Simulation summary

Within PBEsol, hexagonal TiTe [#187] is found to have a density of states within about 0.2 eV of the Fermi energy of 0.316 states/eV per atom and a mean Fermi speed of 2.085 10⁵ m/s.
Within r2SCAN, CsK3S2 [P-4m2] is found to have a lowest optical phonon frequency at Γ (imaginary shown as negative) of 57.12 cm⁻¹, a lattice thermal conductivity at 300 K, averaged over x, y and z of 0.912 W m-1 K-1, a basal-plane (⊥ c) lattice thermal conductivity at T = 300 K of 0.994 W m-1 K-1, a c-axis κ_lat at 300 K of 0.747 W m-1 K-1 and an average lattice thermal conductivity of the isotopically pure crystal at 300 K of 0.913 W m-1 K-1.
Within HSE06, tetragonal SrAl2S4 [#97] (-0.8% biaxial strain in the (110) plane) is found to have a calculated energy band gap of 4.94 eV.
monoclinic YIn5Bi2O14 [#12] was studied in PBEsol, where its aggregate shear-wave velocity VS equals 2.815 km/s and its elastic-constant Debye temperature TD equals 400.1 K.
Within HSEsol, Pb3ZnSe3Te [R3m] (on the lattice of Pb3CdSe3Te) is found to have a calculated energy band gap of 0.77 eV.
Within LDA, monoclinic ZrTiTe4 [#12] (at 1 GPa) is found to have a calculated energy band gap of 0.00 eV.
Within DD-PBE0, orthorhombic Cs2CaS2 [#72] is found to have a calculated minimum direct band gap of 4.909 eV.
Within HSE06+D3, trigonal Sc2H2FBr3 [#156] is found to have a calculated minimum direct band gap of 4.104 eV.